{"formula": "Co5Pd2Ni5", "sg": "C2/m", "xc": "EAM (force field)", "remark": "without LO-TO splitting", "top zone-centre optical mode [cm^-1]": 298}